Relaxed structures from a DFT study of these cases:
- a 2-atom Re cluster on bare GaAs(110)
- a single Re adatom on bare GaAs(110)
- a 3-atom Re cluster on bare GaAs(110)
- a 4-atom Re cluster on bare GaAs(110)
- a 5-atom Re cluster on bare GaAs(110)
- a 6-atom Re cluster on bare GaAs(110)

They can include metastable forms and reference structures, such as a clean host or a free molecule. Learned potentials proposed many of the starting structures, and made any amorphous part.

A slab (As30Ga30Re, net moment 3 μB), relaxed in r2SCAN+rVV10 with the first 24 atoms held:
61
Lattice="11.9803 0 0 0 11.2952 0 0 0 27" pbc="T T F"
As 1.997 1.584 2
As 5.99 1.584 2
As 9.984 1.584 2
As 1.997 7.231 2
As 5.99 7.231 2
As 9.984 7.231 2
Ga 0 0.396 2.671
Ga 3.993 0.396 2.671
Ga 7.987 0.396 2.671
Ga 0 6.044 2.671
Ga 3.993 6.044 2.671
Ga 7.987 6.044 2.671
Ga 1.997 2.787 4.159
Ga 5.99 2.787 4.159
Ga 9.984 2.787 4.159
As 0 4.21 4.238
As 3.993 4.21 4.238
As 7.987 4.21 4.238
Ga 1.997 8.434 4.159
Ga 5.99 8.434 4.159
Ga 9.984 8.434 4.159
As 0 9.858 4.238
As 3.993 9.858 4.238
As 7.987 9.858 4.238
As 5.99 6.944 6.115
Ga 0.001 0.021 6.241
Ga 4.002 0.041 6.21
Ga 7.98 0.041 6.209
As 5.991 1.464 6.227
As 1.986 7.069 6.239
As 9.997 7.071 6.24
As 2.003 1.461 6.258
As 9.979 1.461 6.258
Ga 0.002 5.609 6.264
Ga 3.946 5.59 6.259
Ga 8.038 5.59 6.261
Ga 5.992 8.403 8
As 0.003 9.877 8.23
As 4.029 9.902 8.16
As 7.954 9.897 8.152
As 4.021 4.236 8.32
As 7.955 4.234 8.322
As 11.978 4.174 8.288
Ga 2.027 8.465 8.283
Ga 9.959 8.468 8.281
Ga 5.987 2.723 8.352
Ga 2.033 2.758 8.39
Ga 9.942 2.754 8.391
Ga 11.979 6.071 9.786
Ga 3.959 6.188 9.78
Ga 8.018 6.188 9.78
Ga 11.978 0.368 9.865
Re 5.98 10.209 10.077
As 5.988 7.468 10.34
As 5.99 1.424 10.424
Ga 8.195 11.24 10.39
Ga 3.776 11.255 10.403
As 1.964 7.319 10.478
As 10.015 7.322 10.475
As 9.995 1.541 10.558
As 1.974 1.551 10.559

A slab (As30Ga30Re, net moment 3 μB), relaxed in r2SCAN+rVV10 with the first 24 atoms held:
61
Lattice="11.9803 0 0 0 11.2952 0 0 0 27" pbc="T T F"
As 1.997 1.584 2
As 5.99 1.584 2
As 9.984 1.584 2
As 1.997 7.231 2
As 5.99 7.231 2
As 9.984 7.231 2
Ga 0 0.396 2.671
Ga 3.993 0.396 2.671
Ga 7.987 0.396 2.671
Ga 0 6.044 2.671
Ga 3.993 6.044 2.671
Ga 7.987 6.044 2.671
Ga 1.997 2.787 4.159
Ga 5.99 2.787 4.159
Ga 9.984 2.787 4.159
As 0 4.21 4.238
As 3.993 4.21 4.238
As 7.987 4.21 4.238
Ga 1.997 8.434 4.159
Ga 5.99 8.434 4.159
Ga 9.984 8.434 4.159
As 0 9.858 4.238
As 3.993 9.858 4.238
As 7.987 9.858 4.238
As 1.996 1.287 6.105
As 6.002 1.432 6.244
As 9.972 1.433 6.244
Ga 0.007 5.682 6.215
Ga 3.986 5.681 6.215
Ga 7.987 5.666 6.243
As 1.997 7.105 6.222
As 5.985 7.105 6.261
As 9.989 7.106 6.261
Ga 4.053 11.24 6.255
Ga 11.921 11.24 6.255
Ga 7.987 11.263 6.265
Ga 1.996 2.751 7.972
As 7.986 4.225 8.234
As 0.049 4.251 8.174
As 3.943 4.251 8.174
Ga 5.956 2.827 8.294
Ga 10.016 2.828 8.294
Ga 1.997 8.359 8.345
As 7.987 9.825 8.285
As 0.029 9.873 8.3
As 3.964 9.873 8.3
Ga 5.956 8.404 8.393
Ga 10.018 8.404 8.394
Ga 7.986 0.42 9.788
Ga 4.05 0.511 9.764
Ga 11.922 0.511 9.765
Ga 7.986 6.005 9.873
Re 1.998 4.391 10.149
As 1.996 1.759 10.314
Ga 4.079 5.741 10.33
Ga 11.894 5.738 10.328
As 1.995 7.151 10.441
As 6.021 1.666 10.483
As 9.952 1.666 10.483
As 5.998 7.189 10.556
As 9.975 7.186 10.555

A slab (As30Ga30Re, net moment 3 μB), relaxed in PBEsol with the first 24 atoms held:
61
Lattice="11.9803 0 0 0 11.2952 0 0 0 27" pbc="T T F"
As 1.997 1.584 2
As 5.99 1.584 2
As 9.984 1.584 2
As 1.997 7.231 2
As 5.99 7.231 2
As 9.984 7.231 2
Ga 0 0.396 2.671
Ga 3.993 0.396 2.671
Ga 7.987 0.396 2.671
Ga 0 6.044 2.671
Ga 3.993 6.044 2.671
Ga 7.987 6.044 2.671
Ga 1.997 2.787 4.159
Ga 5.99 2.787 4.159
Ga 9.984 2.787 4.159
As 0 4.21 4.238
As 3.993 4.21 4.238
As 7.987 4.21 4.238
Ga 1.997 8.434 4.159
Ga 5.99 8.434 4.159
Ga 9.984 8.434 4.159
As 0 9.858 4.238
As 3.993 9.858 4.238
As 7.987 9.858 4.238
As 5.99 6.916 6.101
Ga 0 0.029 6.242
Ga 4.007 0.056 6.197
Ga 7.973 0.057 6.196
As 5.99 1.486 6.242
As 1.985 7.076 6.246
As 9.995 7.076 6.246
As 2.002 1.472 6.265
As 9.978 1.472 6.265
Ga 0 5.61 6.274
Ga 3.934 5.578 6.273
Ga 8.046 5.578 6.273
Ga 5.992 8.366 7.991
As 4.062 9.904 8.136
As 7.92 9.905 8.135
As 0 9.875 8.226
As -0.001 4.173 8.305
Ga 2.038 8.477 8.289
Ga 9.943 8.477 8.288
Ga 5.989 2.715 8.397
Ga 2.039 2.752 8.411
Ga 9.94 2.751 8.412
As 4.027 4.242 8.352
As 7.952 4.242 8.352
Ga 0 6.101 9.776
Ga 3.965 6.238 9.774
Ga 8.014 6.239 9.775
Ga 11.978 0.371 9.857
Re 5.985 10.186 10.005
As 5.989 7.542 10.377
Ga 3.766 11.184 10.396
Ga 8.21 11.179 10.392
As 5.99 1.362 10.462
As 1.958 7.357 10.496
As 10.021 7.357 10.495
As 1.992 1.529 10.576
As 9.983 1.526 10.576

A slab (As30Ga30Re, net moment 3 μB), relaxed in rev-vdW-DF2 with the first 24 atoms held:
61
Lattice="11.9803 0 0 0 11.2952 0 0 0 27" pbc="T T F"
As 1.997 1.584 2
As 5.99 1.584 2
As 9.984 1.584 2
As 1.997 7.231 2
As 5.99 7.231 2
As 9.984 7.231 2
Ga 0 0.396 2.671
Ga 3.993 0.396 2.671
Ga 7.987 0.396 2.671
Ga 0 6.044 2.671
Ga 3.993 6.044 2.671
Ga 7.987 6.044 2.671
Ga 1.997 2.787 4.159
Ga 5.99 2.787 4.159
Ga 9.984 2.787 4.159
As 0 4.21 4.238
As 3.993 4.21 4.238
As 7.987 4.21 4.238
Ga 1.997 8.434 4.159
Ga 5.99 8.434 4.159
Ga 9.984 8.434 4.159
As 0 9.858 4.238
As 3.993 9.858 4.238
As 7.987 9.858 4.238
As 5.99 6.926 6.141
Ga 4.01 0.037 6.245
Ga 7.971 0.037 6.244
Ga 0 0.015 6.282
As 2.004 1.472 6.303
As 5.99 1.492 6.277
As 9.977 1.472 6.303
Ga 0 5.604 6.311
Ga 3.932 5.57 6.308
Ga 8.047 5.569 6.308
As 1.986 7.089 6.29
As 9.994 7.089 6.289
Ga 5.992 8.354 8.077
As 4.066 9.921 8.238
As 7.916 9.922 8.237
As 0 9.889 8.31
As -0.001 4.174 8.369
As 4.026 4.24 8.411
As 7.953 4.24 8.412
Ga 2.041 8.467 8.381
Ga 9.941 8.467 8.38
Ga 2.041 2.734 8.49
Ga 5.989 2.694 8.476
Ga 9.938 2.733 8.49
Ga -0.001 6.072 9.914
Ga 3.957 6.203 9.914
Ga 8.022 6.204 9.914
Ga 11.978 0.367 10.007
Re 5.985 10.197 10.133
As 5.989 7.522 10.497
As 5.99 1.399 10.591
As 1.956 7.364 10.634
As 10.023 7.365 10.634
Ga 3.75 11.17 10.591
Ga 8.226 11.164 10.586
As 1.992 1.567 10.717
As 9.982 1.563 10.716

A slab (As30Ga30Re2), relaxed in r2SCAN+rVV10 with the first 24 atoms held:
62
Lattice="11.9803 0 0 0 11.2952 0 0 0 27" pbc="T T F"
As 1.997 1.584 2
As 5.99 1.584 2
As 9.984 1.584 2
As 1.997 7.231 2
As 5.99 7.231 2
As 9.984 7.231 2
Ga 0 0.396 2.671
Ga 3.993 0.396 2.671
Ga 7.987 0.396 2.671
Ga 0 6.044 2.671
Ga 3.993 6.044 2.671
Ga 7.987 6.044 2.671
Ga 1.997 2.787 4.159
Ga 5.99 2.787 4.159
Ga 9.984 2.787 4.159
As 0 4.21 4.238
As 3.993 4.21 4.238
As 7.987 4.21 4.238
Ga 1.997 8.434 4.159
Ga 5.99 8.434 4.159
Ga 9.984 8.434 4.159
As 0 9.858 4.238
As 3.993 9.858 4.238
As 7.987 9.858 4.238
As 9.967 1.319 6.133
Ga 4.019 0.005 6.245
Ga 11.958 5.638 6.233
Ga 7.977 5.658 6.221
As 5.979 7.077 6.235
As 9.979 7.088 6.226
Ga 0.045 11.29 6.225
Ga 7.931 11.277 6.215
As 2.022 1.456 6.261
As 5.993 1.481 6.26
Ga 3.986 5.643 6.253
As 1.984 7.076 6.271
Ga 9.924 2.699 8.116
As 11.914 4.131 8.148
As 8.086 4.337 8.246
As 4.057 9.849 8.242
As 7.984 9.84 8.201
As 0.004 9.876 8.232
Ga 1.997 2.819 8.35
Ga 6.069 2.876 8.338
As 4.005 4.262 8.3
Ga 9.989 8.421 8.306
Ga 2.022 8.474 8.33
Ga 6.044 8.341 8.361
Ga 7.874 0.337 9.793
Ga 0.106 0.395 9.817
Ga 4.017 0.411 9.789
Re 10.317 5.216 9.761
Ga 4.091 6.079 9.914
As 9.948 1.474 10.347
As 2.042 1.618 10.519
As 5.993 1.636 10.495
Ga 0.355 6.275 10.543
Ga 7.822 5.515 10.649
As 6.083 7.216 10.582
As 9.899 7.509 10.563
As 2.309 7.556 10.635
Re 9.55 3.783 11.259

A slab (As30Ga30Re2), relaxed in r2SCAN+rVV10 with the first 24 atoms held:
62
Lattice="11.9803 0 0 0 11.2952 0 0 0 27" pbc="T T F"
As 1.997 1.584 2
As 5.99 1.584 2
As 9.984 1.584 2
As 1.997 7.231 2
As 5.99 7.231 2
As 9.984 7.231 2
Ga 0 0.396 2.671
Ga 3.993 0.396 2.671
Ga 7.987 0.396 2.671
Ga 0 6.044 2.671
Ga 3.993 6.044 2.671
Ga 7.987 6.044 2.671
Ga 1.997 2.787 4.159
Ga 5.99 2.787 4.159
Ga 9.984 2.787 4.159
As 0 4.21 4.238
As 3.993 4.21 4.238
As 7.987 4.21 4.238
Ga 1.997 8.434 4.159
Ga 5.99 8.434 4.159
Ga 9.984 8.434 4.159
As 0 9.858 4.238
As 3.993 9.858 4.238
As 7.987 9.858 4.238
As 10 1.321 6.135
Ga 3.968 0.004 6.246
Ga 8.009 5.639 6.232
Ga 0.011 5.659 6.22
As 2.008 7.078 6.235
As 9.988 7.087 6.226
Ga 0.055 11.277 6.216
Ga 7.942 11.29 6.226
As 1.994 1.48 6.258
As 5.965 1.454 6.26
Ga 4.001 5.643 6.253
As 6.003 7.076 6.271
Ga 10.044 2.701 8.121
As 8.051 4.131 8.147
As 11.885 4.335 8.244
As 0.003 9.839 8.201
As 3.93 9.848 8.242
As 7.983 9.875 8.232
Ga 5.989 2.817 8.349
Ga 1.92 2.874 8.336
As 3.982 4.26 8.299
Ga 9.978 8.418 8.307
Ga 5.965 8.473 8.33
Ga 1.942 8.34 8.362
Ga 0.113 0.336 9.794
Ga 3.969 0.411 9.789
Ga 7.879 0.393 9.817
Re 9.647 5.213 9.761
Ga 3.894 6.077 9.913
As 10.018 1.47 10.348
As 1.993 1.636 10.494
As 5.944 1.617 10.519
Ga 7.626 6.268 10.54
Ga 0.166 5.507 10.639
As 1.901 7.211 10.581
As 10.068 7.505 10.562
As 5.676 7.553 10.634
Re 10.415 3.779 11.258

A slab (As30Ga30Re2), relaxed in r2SCAN+rVV10 with the first 24 atoms held:
62
Lattice="11.9803 0 0 0 11.2952 0 0 0 27" pbc="T T F"
As 1.997 1.584 2
As 5.99 1.584 2
As 9.984 1.584 2
As 1.997 7.231 2
As 5.99 7.231 2
As 9.984 7.231 2
Ga 0 0.396 2.671
Ga 3.993 0.396 2.671
Ga 7.987 0.396 2.671
Ga 0 6.044 2.671
Ga 3.993 6.044 2.671
Ga 7.987 6.044 2.671
Ga 1.997 2.787 4.159
Ga 5.99 2.787 4.159
Ga 9.984 2.787 4.159
As 0 4.21 4.238
As 3.993 4.21 4.238
As 7.987 4.21 4.238
Ga 1.997 8.434 4.159
Ga 5.99 8.434 4.159
Ga 9.984 8.434 4.159
As 0 9.858 4.238
As 3.993 9.858 4.238
As 7.987 9.858 4.238
As 9.994 6.954 6.117
Ga 3.991 0.017 6.232
Ga 7.99 0.042 6.207
Ga 11.954 0.033 6.247
As 1.987 1.446 6.234
Ga 0.052 5.596 6.249
Ga 4.006 5.622 6.246
As 5.988 7.046 6.216
As 2.008 7.074 6.234
As 5.991 1.458 6.254
As 9.98 1.475 6.262
Ga 7.958 5.568 6.279
Ga 9.904 8.36 8.031
As 7.936 9.847 8.098
Ga 5.953 8.426 8.247
As 3.936 9.859 8.205
Ga 2.027 2.82 8.286
As 4.055 4.204 8.257
As 8.065 4.2 8.345
As 0.025 4.265 8.311
Ga 1.9 8.45 8.287
As 11.87 9.931 8.267
Ga 6.064 2.736 8.395
Ga 10.094 2.715 8.433
Ga 0.002 6.251 9.728
Ga 4.032 0.394 9.775
Ga 3.972 6.067 9.789
Ga 7.91 6.16 9.787
Re 9.883 10.101 10.188
Ga 0.586 11.22 10.323
As 2.158 1.698 10.448
As 9.915 7.46 10.364
Ga 7.655 11.053 10.352
As 5.995 1.472 10.548
As 9.653 1.463 10.543
As 2.016 7.319 10.489
As 5.926 7.326 10.466
Re 10.81 11.14 11.899

A slab (As30Ga30Re2), relaxed in r2SCAN+rVV10 with the first 24 atoms held:
62
Lattice="11.9803 0 0 0 11.2952 0 0 0 27" pbc="T T F"
As 1.997 1.584 2
As 5.99 1.584 2
As 9.984 1.584 2
As 1.997 7.231 2
As 5.99 7.231 2
As 9.984 7.231 2
Ga 0 0.396 2.671
Ga 3.993 0.396 2.671
Ga 7.987 0.396 2.671
Ga 0 6.044 2.671
Ga 3.993 6.044 2.671
Ga 7.987 6.044 2.671
Ga 1.997 2.787 4.159
Ga 5.99 2.787 4.159
Ga 9.984 2.787 4.159
As 0 4.21 4.238
As 3.993 4.21 4.238
As 7.987 4.21 4.238
Ga 1.997 8.434 4.159
Ga 5.99 8.434 4.159
Ga 9.984 8.434 4.159
As 0 9.858 4.238
As 3.993 9.858 4.238
As 7.987 9.858 4.238
Ga 0.025 0.018 6.23
As 9.972 1.42 6.239
As 2.017 1.451 6.213
As 6.064 1.465 6.196
Ga 3.951 5.627 6.233
Ga 11.953 5.567 6.238
Ga 7.976 5.658 6.218
Ga 8.003 11.268 6.225
Ga 4.067 0.085 6.271
As 1.929 7.011 6.261
As 5.977 7.065 6.253
As 9.992 7.085 6.259
As 3.152 9.521 7.618
As 3.965 4.145 8.224
As 7.921 4.28 8.239
As 7.934 9.834 8.226
Ga 1.933 2.716 8.322
Ga 5.994 2.777 8.262
Ga 9.868 2.787 8.297
As 11.892 4.121 8.255
As 11.912 9.973 8.306
Ga 5.93 8.372 8.374
Ga 9.936 8.433 8.359
Ga 1.911 7.258 8.808
Ga 4.471 10.973 9.294
Ga 11.815 6.17 9.523
Ga 4.237 6.064 9.602
Ga 7.893 6.203 9.731
Re 1.946 10.381 9.676
Ga 7.91 0.384 9.766
Re 3.806 8.52 9.78
Ga 11.643 0.475 10.002
As 5.808 1.398 10.275
As 1.925 1.387 10.464
As 9.731 1.733 10.549
As 9.928 7.256 10.519
As 5.997 7.205 10.828
As 2.377 9.097 11.607

A slab (As30Ga30Re2), relaxed in PBEsol with the first 24 atoms held:
62
Lattice="11.9803 0 0 0 11.2952 0 0 0 27" pbc="T T F"
As 1.997 1.584 2
As 5.99 1.584 2
As 9.984 1.584 2
As 1.997 7.231 2
As 5.99 7.231 2
As 9.984 7.231 2
Ga 0 0.396 2.671
Ga 3.993 0.396 2.671
Ga 7.987 0.396 2.671
Ga 0 6.044 2.671
Ga 3.993 6.044 2.671
Ga 7.987 6.044 2.671
Ga 1.997 2.787 4.159
Ga 5.99 2.787 4.159
Ga 9.984 2.787 4.159
As 0 4.21 4.238
As 3.993 4.21 4.238
As 7.987 4.21 4.238
Ga 1.997 8.434 4.159
Ga 5.99 8.434 4.159
Ga 9.984 8.434 4.159
As 0 9.858 4.238
As 3.993 9.858 4.238
As 7.987 9.858 4.238
As 9.979 1.304 6.115
Ga 11.951 5.648 6.231
Ga 7.976 5.651 6.227
As 5.982 7.084 6.238
As 9.969 7.095 6.226
Ga 0.052 11.274 6.236
Ga 7.927 11.282 6.217
Ga 4.026 0.009 6.257
As 2.021 1.454 6.266
As 6.001 1.5 6.275
Ga 3.986 5.651 6.251
As 1.98 7.084 6.277
Ga 9.886 2.668 8.11
As 11.897 4.119 8.143
As 7.971 9.85 8.213
As 4.015 4.256 8.291
As 8.12 4.381 8.293
Ga 9.954 8.397 8.328
Ga 2.009 8.47 8.347
As 4.048 9.85 8.263
As 11.957 9.866 8.26
Ga 1.999 2.814 8.353
Ga 6.103 2.896 8.364
Ga 6.034 8.335 8.377
Re 10.276 5.19 9.74
Ga 0.094 0.427 9.812
Ga 4.015 0.441 9.789
Ga 7.856 0.354 9.81
Ga 4.084 6.082 9.887
As 9.922 1.516 10.374
As 2.033 1.645 10.539
As 5.989 1.67 10.527
Ga 0.383 6.172 10.476
As 6.053 7.229 10.612
As 9.84 7.444 10.585
As 2.288 7.528 10.648
Ga 7.826 5.561 10.843
Re 9.532 3.802 11.26

A slab (As30Ga30Re2), relaxed in rev-vdW-DF2 with the first 24 atoms held:
62
Lattice="11.9803 0 0 0 11.2952 0 0 0 27" pbc="T T F"
As 1.997 1.584 2
As 5.99 1.584 2
As 9.984 1.584 2
As 1.997 7.231 2
As 5.99 7.231 2
As 9.984 7.231 2
Ga 0 0.396 2.671
Ga 3.993 0.396 2.671
Ga 7.987 0.396 2.671
Ga 0 6.044 2.671
Ga 3.993 6.044 2.671
Ga 7.987 6.044 2.671
Ga 1.997 2.787 4.159
Ga 5.99 2.787 4.159
Ga 9.984 2.787 4.159
As 0 4.21 4.238
As 3.993 4.21 4.238
As 7.987 4.21 4.238
Ga 1.997 8.434 4.159
Ga 5.99 8.434 4.159
Ga 9.984 8.434 4.159
As 0 9.858 4.238
As 3.993 9.858 4.238
As 7.987 9.858 4.238
As 9.981 1.274 6.119
Ga 4.026 0.012 6.299
As 2.018 1.48 6.319
As 6.002 1.529 6.332
Ga 3.99 5.641 6.296
Ga 7.99 5.62 6.28
Ga 11.95 5.632 6.277
As 1.98 7.087 6.319
As 5.993 7.081 6.281
As 9.972 7.103 6.261
Ga 0.069 11.258 6.272
Ga 7.91 11.269 6.253
Ga 9.897 2.622 8.12
As 11.848 4.147 8.244
As 4.045 9.856 8.333
As 7.968 9.859 8.284
As 11.956 9.877 8.33
As 4.012 4.281 8.388
As 8.171 4.378 8.381
Ga 9.955 8.39 8.4
Ga 2.002 8.456 8.432
Ga 1.976 2.833 8.457
Ga 6.115 2.909 8.487
Ga 6.037 8.317 8.46
Ga 4.008 0.422 9.93
Re 10.209 5.223 9.9
Ga 7.851 0.328 9.956
Ga 0.09 0.411 9.957
Ga 4.069 6.089 10.054
As 9.914 1.551 10.465
Ga 0.376 6.123 10.649
As 2.027 1.665 10.683
As 5.985 1.673 10.681
As 9.825 7.498 10.717
As 6.026 7.305 10.771
As 2.254 7.559 10.789
Ga 7.789 5.63 11.201
Re 9.479 3.825 11.429

A slab (As30Ga30Re2), relaxed in PBEsol with the first 24 atoms held:
62
Lattice="11.9803 0 0 0 11.2952 0 0 0 27" pbc="T T F"
As 1.997 1.584 2
As 5.99 1.584 2
As 9.984 1.584 2
As 1.997 7.231 2
As 5.99 7.231 2
As 9.984 7.231 2
Ga 0 0.396 2.671
Ga 3.993 0.396 2.671
Ga 7.987 0.396 2.671
Ga 0 6.044 2.671
Ga 3.993 6.044 2.671
Ga 7.987 6.044 2.671
Ga 1.997 2.787 4.159
Ga 5.99 2.787 4.159
Ga 9.984 2.787 4.159
As 0 4.21 4.238
As 3.993 4.21 4.238
As 7.987 4.21 4.238
Ga 1.997 8.434 4.159
Ga 5.99 8.434 4.159
Ga 9.984 8.434 4.159
As 0 9.858 4.238
As 3.993 9.858 4.238
As 7.987 9.858 4.238
As 9.999 6.939 6.108
Ga 3.988 0.021 6.234
Ga 11.947 0.038 6.248
Ga 7.991 0.053 6.201
As 1.984 1.451 6.239
As 5.988 7.048 6.218
As 2.008 7.083 6.244
As 5.988 1.466 6.26
As 9.977 1.489 6.268
Ga 0.064 5.589 6.258
Ga 4.005 5.624 6.251
Ga 7.955 5.563 6.289
Ga 9.908 8.335 8.029
As 7.943 9.836 8.083
As 3.926 9.858 8.205
Ga 2.03 2.823 8.296
As 4.06 4.206 8.269
As 0.027 4.268 8.328
Ga 5.947 8.423 8.252
Ga 1.88 8.452 8.307
As 11.848 9.949 8.29
Ga 6.068 2.732 8.409
As 8.071 4.201 8.363
Ga 10.101 2.705 8.459
Ga 0.005 6.298 9.7
Ga 4.039 0.404 9.764
Ga 3.97 6.091 9.787
Ga 7.903 6.194 9.769
Re 9.887 10.088 10.161
Ga 7.635 11.002 10.332
Ga 0.6 11.246 10.34
As 9.909 7.498 10.389
As 2.182 1.724 10.475
As 2.022 7.343 10.519
As 5.923 7.356 10.485
As 9.623 1.431 10.57
As 6.016 1.462 10.567
Re 10.8 11.112 11.896

A slab (As30Ga30Re2), relaxed in rev-vdW-DF2 with the first 24 atoms held:
62
Lattice="11.9803 0 0 0 11.2952 0 0 0 27" pbc="T T F"
As 1.997 1.584 2
As 5.99 1.584 2
As 9.984 1.584 2
As 1.997 7.231 2
As 5.99 7.231 2
As 9.984 7.231 2
Ga 0 0.396 2.671
Ga 3.993 0.396 2.671
Ga 7.987 0.396 2.671
Ga 0 6.044 2.671
Ga 3.993 6.044 2.671
Ga 7.987 6.044 2.671
Ga 1.997 2.787 4.159
Ga 5.99 2.787 4.159
Ga 9.984 2.787 4.159
As 0 4.21 4.238
As 3.993 4.21 4.238
As 7.987 4.21 4.238
Ga 1.997 8.434 4.159
Ga 5.99 8.434 4.159
Ga 9.984 8.434 4.159
As 0 9.858 4.238
As 3.993 9.858 4.238
As 7.987 9.858 4.238
Ga 7.994 0.035 6.245
As 9.997 6.955 6.153
Ga 3.991 0.007 6.272
Ga 11.943 0.025 6.291
As 1.985 1.452 6.274
As 5.99 1.468 6.298
As 9.976 1.497 6.309
Ga 0.06 5.581 6.293
Ga 4.006 5.62 6.287
Ga 7.957 5.553 6.326
As 2.006 7.093 6.285
As 5.992 7.059 6.261
Ga 9.898 8.327 8.122
As 7.944 9.861 8.188
As 4.065 4.212 8.33
Ga 5.956 8.413 8.34
As 3.932 9.869 8.285
Ga 2.031 2.813 8.364
As 8.081 4.196 8.427
As 0.025 4.267 8.387
Ga 1.884 8.443 8.393
As 11.848 9.953 8.376
Ga 6.075 2.719 8.485
Ga 10.108 2.668 8.563
Ga 0.013 6.262 9.845
Ga 4.036 0.403 9.905
Ga 3.969 6.063 9.925
Ga 7.895 6.157 9.91
Re 9.883 10.093 10.309
As 9.91 7.481 10.509
Ga 7.616 10.985 10.514
Ga 0.617 11.231 10.468
As 2.168 1.76 10.592
As 5.92 7.363 10.62
As 6.016 1.499 10.705
As 9.644 1.462 10.749
As 2.024 7.355 10.655
Re 10.82 11.096 12.056

A slab (As30Ga30Re3, net moment 1 μB), relaxed in r2SCAN+rVV10 with the first 24 atoms held:
63
Lattice="11.9803 0 0 0 11.2952 0 0 0 27" pbc="T T F"
As 1.997 1.584 2
As 5.99 1.584 2
As 9.984 1.584 2
As 1.997 7.231 2
As 5.99 7.231 2
As 9.984 7.231 2
Ga 0 0.396 2.671
Ga 3.993 0.396 2.671
Ga 7.987 0.396 2.671
Ga 0 6.044 2.671
Ga 3.993 6.044 2.671
Ga 7.987 6.044 2.671
Ga 1.997 2.787 4.159
Ga 5.99 2.787 4.159
Ga 9.984 2.787 4.159
As 0 4.21 4.238
As 3.993 4.21 4.238
As 7.987 4.21 4.238
Ga 1.997 8.434 4.159
Ga 5.99 8.434 4.159
Ga 9.984 8.434 4.159
As 0 9.858 4.238
As 3.993 9.858 4.238
As 7.987 9.858 4.238
As 1.987 1.25 6.067
Ga 7.982 0.009 6.239
Ga 0.005 5.629 6.221
Ga 4.006 5.724 6.164
As 1.965 7.093 6.203
Ga 4.048 11.254 6.247
Ga 11.89 11.269 6.237
As 6.002 1.466 6.27
As 9.966 1.492 6.28
Ga 8.005 5.654 6.256
As 6.02 7.105 6.26
As 10.003 7.101 6.292
Ga 2.079 2.552 8.064
As 0.215 4.157 8.13
As 3.919 9.782 8.207
As 7.924 9.876 8.246
As 8.058 4.285 8.322
Ga 1.889 8.41 8.283
As 11.961 9.959 8.311
Ga 6.11 2.825 8.379
Ga 10.107 2.884 8.385
As 3.73 4.771 8.359
Ga 5.925 8.382 8.405
Ga 9.964 8.498 8.367
Re 3.954 2.667 9.647
Ga 7.991 0.509 9.724
Re 1.729 5.468 9.734
Ga 7.865 6.102 9.934
Ga 3.913 0.113 9.95
Ga 0.052 0.505 9.963
As 9.978 1.667 10.529
Ga 11.534 6.054 10.603
As 9.687 7.511 10.639
As 2.051 7.641 10.646
As 5.893 1.35 10.696
As 5.98 7.356 10.684
Ga 4.161 5.768 10.767
Re 2.554 3.833 11.137
As 2.088 1.214 11.199

A slab (As30Ga30Re3, net moment 1 μB), relaxed in r2SCAN+rVV10 with the first 24 atoms held:
63
Lattice="11.9803 0 0 0 11.2952 0 0 0 27" pbc="T T F"
As 1.997 1.584 2
As 5.99 1.584 2
As 9.984 1.584 2
As 1.997 7.231 2
As 5.99 7.231 2
As 9.984 7.231 2
Ga 0 0.396 2.671
Ga 3.993 0.396 2.671
Ga 7.987 0.396 2.671
Ga 0 6.044 2.671
Ga 3.993 6.044 2.671
Ga 7.987 6.044 2.671
Ga 1.997 2.787 4.159
Ga 5.99 2.787 4.159
Ga 9.984 2.787 4.159
As 0 4.21 4.238
As 3.993 4.21 4.238
As 7.987 4.21 4.238
Ga 1.997 8.434 4.159
Ga 5.99 8.434 4.159
Ga 9.984 8.434 4.159
As 0 9.858 4.238
As 3.993 9.858 4.238
As 7.987 9.858 4.238
As 1.952 1.278 6.113
As 6.027 1.273 6.113
Ga 7.992 5.713 6.209
Ga 11.976 5.719 6.205
Ga 3.993 5.757 6.193
As 1.965 7.16 6.246
As 6.02 7.154 6.241
As 9.979 1.429 6.261
As 9.982 7.144 6.309
Ga 3.987 11.222 6.253
Ga 8.059 11.18 6.309
Ga 11.9 11.184 6.307
Ga 1.909 2.667 8.038
Ga 6.093 2.652 8.044
As 4.005 4.072 8.036
As 0.07 4.285 8.162
As 7.92 4.282 8.17
Ga 9.986 2.885 8.281
Ga 2.063 8.417 8.445
Ga 5.906 8.413 8.429
As 7.981 9.853 8.426
As 11.974 9.856 8.427
As 3.987 9.998 8.362
Ga 9.979 8.275 8.58
Ga 3.968 6.561 8.854
Ga 4 0.753 9.654
Ga 8.037 0.597 9.792
Ga 11.94 0.599 9.794
Re 5.617 4.538 10.08
Re 2.379 4.551 10.074
As 1.988 1.905 10.43
As 6.01 1.9 10.441
As 9.987 1.818 10.518
Ga 8.019 5.33 10.52
Ga 11.945 5.33 10.507
As 1.862 7.05 10.592
As 6.111 7.049 10.562
As 9.982 6.827 10.695
Re 4.001 5.686 11.302
